Computed values

1. Nb4FeP (space group P4/mcc), (211) surface, no spin: DFT (PBEsol) work function Φ 4.30 eV
2. YZr5N6 (space group C2/m): r2SCAN meta-GGA shear modulus G 155 GPa, Young's modulus E 385 GPa
3. ZnW2O6 (space group Pmn21): r²SCAN+U net magnetic moment μ 0.00 μ_B/atom
4. In2AlAsS3 (space group Cm): r²SCAN+rVV10 net magnetic moment μ 0.00 μ_B/atom
5. (10-2) Magnéli phase V5O9 surface (space group P-1): r²SCAN+rVV10 surface energy 1.17 J m⁻²
6. NaBiTi2O6 (space group R3): r2SCAN meta-GGA volume 11.8 Å³ per atom
7. LiScO2 (space group R-3m): r2SCAN meta-GGA volume 10.1 Å³ per atom
8. Ca3N2 (space group C2/m): HSE06 hybrid DFT calculated energy gap 2.42 eV [measured: Ca3N2 (α, anti-bixbyite, Ia-3): band gap 1.55 eV]
9. wurtzite-derived Mg2PN3: r2SCAN meta-GGA net magnetic moment μ 0.00 μ_B/atom
10. Mg2Ga2Te5 (space group P-3m1): HSE06, on optB86b-vdW's cells ΔEg (HSE06) at 1% in-plane tensile strain -85 meV
11. TiSb12O20 (space group I23): r2SCAN meta-GGA formation energy from the elements -1.50 eV per atom
12. GdAgTe2 (space group P-421m): HSE06 hybrid DFT formation energy from the elements -1.10 eV per atom
13. Au: r2SCAN meta-GGA net magnetic moment μ 0.00 μ_B/atom
14. KLiSO4 (space group P31c): diffusion Monte Carlo on cohesion (with LDA's fixed nodes, against r²SCAN+rVV10) change in cohesive energy on going from DFT to diffusion QMC -0.05 eV per atom
15. chalcopyrite BeGeP2: AFQMC on the volume (with the RPA's size correction) bulk modulus from auxiliary-field quantum Monte Carlo 95.1 GPa, AFQMC equilibrium volume 17.32 Å³ per atom, AFQMC volume correction -0.9 %
16. LaZrTa3O11 (space group P6322): r2SCAN meta-GGA formation energy from the elements -3.39 eV per atom
17. TiGeO4 (space group Cmmm): r2SCAN meta-GGA volume 9.9 Å³ per atom
18. MnIr4 (space group I4/m): DFT (PBEsol) net magnetic moment μ 0.00 μ_B/atom
19. ZrSnTe (space group P4/nmm): r2SCAN meta-GGA ρ 7.60 g/cc, formation energy with respect to competing phases -31 meV per atom, cohesive energy 4.50 eV per atom, electronic density of states at the Fermi level N(EF) 0.22 per eV per atom [measured: density 7.826 g/cm³ (tetragonal, calculated from X-ray cell)]
20. CaGe (space group Cmcm): the RPA on formation and cohesion (on r²SCAN's orbitals) RPA atomization energy per atom 3.36 eV per atom, formation energy from exact exchange plus RPA correlation (EXX+RPA) -0.649 eV per atom
21. KO3 (space group I4/mcm): HSE06 hybrid DFT calculated energy gap 3.35 eV
22. Fe3ZnB2 (space group C2/m): r2SCAN meta-GGA ρ 7.31 g/cc, formation energy with respect to competing phases 42 meV per atom, cohesive energy 4.81 eV per atom, electronic density of states at the Fermi level N(EF) 0.42 per eV per atom
23. HgBeTe2 (space group I-42d): r²SCAN+rVV10 formation energy from the elements -0.30 eV per atom
24. La3Co2Ga3 (space group C2/m): DFT (PBEsol) shear modulus G 34 GPa, Young's modulus E 88 GPa
25. InSbSe2 (space group R-3m): r²SCAN+rVV10 formation energy from the elements -0.32 eV per atom
26. BaPb2As2 (space group R-3m): rev-vdW-DF2 formation energy from the elements -0.58 eV per atom
27. (102) Hf3V2Ga6 surface (space group Pmmn): r2SCAN meta-GGA surface energy 1.76 J m⁻²
28. GeTe2 (space group Ibam): rev-vdW-DF2 ρ 5.52 g/cc, formation energy with respect to competing phases 129 meV per atom, electronic density of states at the Fermi level N(EF) 0.35 per eV per atom
29. YMoB4 (space group Pbam): r2SCAN meta-GGA formation energy from the elements -0.67 eV per atom
30. (311) GaAs surface: r²SCAN+rVV10 surface energy 1.04 J m⁻² [measured: GaAs (zinc-blende, F-43m): surface energy 0.86 J/m² ((110) face)]
31. β-K2SO4: r2SCAN meta-GGA ρ 2.69 g/cc, formation energy with respect to competing phases -201 meV per atom, cohesive energy 4.34 eV per atom [measured: density 2.66 g/cm³ (arcanite)]
32. FeSbO2F2 (space group C2/c): r²SCAN+U shear modulus G 52 GPa, Young's modulus E 125 GPa